Computed values

crystal, symmetry, method, remark, total magnetic moment per atom [μB per atom]
Sc2Au2Pb, "P4/mbm, no. 127", DFT-r2SCAN, -, 0.00
LiAlP2O7, "P21, no. 4", DFT-HSE06, -, 0.00
Ta5PtB4, Pmmn, DFT-PBE, -, 0.00
γ-Er2Si2O7, -, DFT-HSE06, 4f moments left out, 0.00
ZnS, Pmn21, DFT-r2SCAN, -, 0.00
LaOBr, "P4/nmm, no. 129", r2SCAN+rVV10, -, 0.00
AcAg2BS4, "I-42m, no. 121", DFT-PBE, -, 0.00
Li2ZrSiO5, "P4/nmm, no. 129", DFT-r2SCAN, -, 0.00